orthorhombic MoS₈TaW₂ in Pmm2, -3% uniaxial strain along [100]
functional: DFT (LDA)
density of states within about 0.4 eV of the Fermi energy: 0.276 states/eV per atom
E_strain: 12.11 meV per atom
uniaxial stress σ (positive in tension): -7.922 GPa

rhombohedral AgCo in R-3m, spins alternating (0001) planes
functional: DFT-PBEsol
density of states within about 0.4 eV of the Fermi energy: 1.205 states/eV per atom
maximum spin magnetic moment on a single atom: 1.762 μ_B
energy difference ΔE relative to the calculation started from ferromagnetic (FM) order: 30.13 meV per Co atom

tetragonal MoO₉Re₂ in I4/mmm, I4/mmm order with 56% unlike pairs
functional: DFT-PBE
density of states within about 0.4 eV of the Fermi energy: 0.192 states/eV per atom
total-energy difference E − E(ordered P4/mmm): -6.960 meV per atom

CrFeRh2 in I4/mmm
functional: rVV10
remark: doubtful
density of states within about 0.4 eV of the Fermi energy: 1.085 states/eV per atom
spin polarization near E_F: -22.36 %
maximum spin magnetic moment on a single atom: 2.382 μ_B

Ca4Mg7Zn in Amm2, +2% biaxial strain in the (001) plane
functional: DFT-PBEsol
density of states within about 0.4 eV of the Fermi energy: 0.674 states/eV per atom
mean in-plane stress (negative in compression): 1.224 GPa

monoclinic NbO₂ in C2/m
functional: DFT-PBEsol
density of states within about 0.4 eV of the Fermi energy: 0.316 states/eV per atom

RuCoIrNiSi8 in Pmm2
functional: DFT-r2SCAN
density of states within about 0.4 eV of the Fermi energy: 0.324 states/eV per atom

hexagonal GeMnPt in P6₃/mmc, no spin
functional: DFT-PBEsol
remark: doubtful
density of states within about 0.4 eV of the Fermi energy: 1.589 states/eV per atom

tetragonal Cu₉NiPt₂ in P4/mmm, -3% biaxial strain in the (110) plane
functional: PW91
remark: doubtful
density of states within about 0.4 eV of the Fermi energy: 0.440 states/eV per atom

α-CNb₂ in Pnma, +1.6% uniaxial strain along [010], other dimensions held
functional: DFT-PBE
density of states within about 0.4 eV of the Fermi energy: 0.473 states/eV per atom

Fe2Si5 in P4/mmm, -1.5% biaxial strain in the (001) plane
functional: DFT-PBE
density of states within about 0.4 eV of the Fermi energy: 0.359 states/eV per atom
E_strain: 6.458 meV per atom
mean in-plane stress (negative in compression): -5.423 GPa

tetragonal CaO₃Ru in I4/mcm
functional: LAK
density of states within about 0.4 eV of the Fermi energy: 0.301 states/eV per atom
spin polarization near E_F: -94.74 %
maximum spin magnetic moment on a single atom: 1.418 μ_B

RuCoNiGe6 in C2
functional: DFT-PBE
density of states within about 0.4 eV of the Fermi energy: 0.483 states/eV per atom

monoclinic ordered FeS₀.₅Se₀.₅ in P2₁/m
functional: DFT (LDA)
density of states within about 0.4 eV of the Fermi energy: 1.008 states/eV per atom
maximum spin magnetic moment on a single atom: 1.670 μ_B

trigonal Mo₃NbSe₄Te₄ in P3m1
functional: DFT-PBE
remark: doubtful
density of states within about 0.4 eV of the Fermi energy: 0.288 states/eV per atom

hexagonal CrMo₂N₆Ti₃ in P-6, +0.75% biaxial strain in the (0001) plane
functional: DFT-PBEsol
density of states within about 0.4 eV of the Fermi energy: 0.313 states/eV per atom
spin polarization near E_F: 21.09 %
maximum spin magnetic moment on a single atom: 0.531 μ_B
E_strain: 2.049 meV per atom
mean in-plane stress (negative in compression): 4.623 GPa

trigonal Al₃Ga₃N₅P in P3m1, -0.5% uniaxial strain along [1-100]
functional: DFT-PBE
density of states within about 0.4 eV of the Fermi energy: 0.058 states/eV per atom
E_strain: 0.252 meV per atom
uniaxial stress σ (positive in tension): -1.226 GPa

monoclinic C₃Hf₂V in C2/m
functional: LDA (VWN)
density of states within about 0.4 eV of the Fermi energy: 0.346 states/eV per atom

monoclinic Al₃CoCuNi in Pm
functional: DFT-PBEsol
density of states within about 0.4 eV of the Fermi energy: 0.428 states/eV per atom
spin polarization near E_F: -4.72 %
maximum spin magnetic moment on a single atom: 0.374 μ_B

monoclinic CoSb₂
functional: DFT-PBEsol
density of states within about 0.4 eV of the Fermi energy: 0.275 states/eV per atom
relative total energy (Pnnm phase taken as zero): -10.35 meV per atom

monoclinic Nb₂O₈TiW in Pm
functional: DFT-r2SCAN
density of states within about 0.4 eV of the Fermi energy: 0.452 states/eV per atom

hexagonal B₂InN₃ in P6₃/mmc
functional: DFT (LDA)
density of states within about 0.4 eV of the Fermi energy: 0.105 states/eV per atom

monoclinic Nb₂Se₈TiV in C2/m, +1.5% biaxial strain in the (001) plane, other dimensions held
functional: DFT-r2SCAN
density of states within about 0.4 eV of the Fermi energy: 0.444 states/eV per atom
spin polarization near E_F: 56.23 %
maximum spin magnetic moment on a single atom: 1.872 μ_B

orthorhombic CdO₁₀W₄Zn in Amm2
functional: DFT-r2SCAN
density of states within about 0.4 eV of the Fermi energy: 0.256 states/eV per atom

orthorhombic FeSe in Cmme, +3% uniaxial strain along [010], other dimensions held
functional: DFT (LDA)
density of states within about 0.4 eV of the Fermi energy: 0.640 states/eV per atom
maximum spin magnetic moment on a single atom: 2.024 μ_B

orthorhombic GeSi₂W₅ in Ima2, +1.2% biaxial strain in the (100) plane
functional: DFT-PBEsol
remark: doubtful: the average over energy may be far from the value at the Fermi level itself, and can even change the other way
density of states within about 0.4 eV of the Fermi energy: 0.563 states/eV per atom

trigonal Ga₅Li₁₈Si₃ in P3m1
functional: DFT-r2SCAN
density of states within about 0.4 eV of the Fermi energy: 0.277 states/eV per atom

orthorhombic NiPtSi₂Ti₂ in Pmn2₁, +0.75% biaxial strain in the (010) plane
functional: rev-vdW-DF2
density of states within about 0.4 eV of the Fermi energy: 0.492 states/eV per atom

orthorhombic Al₃Pt₅ in Pbam, -2.4% biaxial strain in the (001) plane
functional: DFT-PBEsol
density of states within about 0.4 eV of the Fermi energy: 0.288 states/eV per atom
E_strain: 15.25 meV per atom
mean in-plane stress (negative in compression): -7.242 GPa

Fe2PtNi9 in P4/mmm, +3% biaxial strain in the (001) plane, other dimensions held
functional: vdW-DF-C09
density of states within about 0.4 eV of the Fermi energy: 1.105 states/eV per atom
spin polarization near E_F: -53.44 %
maximum spin magnetic moment on a single atom: 2.808 μ_B

trigonal Al₂C₄Ta₃Ti₃ in P-3m1, +4.5% shear strain between [1-100] and [0001]
functional: DFT-PBEsol
density of states within about 0.4 eV of the Fermi energy: 0.313 states/eV per atom
E_strain: 12.72 meV per atom
tangential stress: 7.054 GPa

trigonal C₅Ge₃Pb₄Sn₄ in P3m1
functional: rev-vdW-DF2
density of states within about 0.4 eV of the Fermi energy: 0.310 states/eV per atom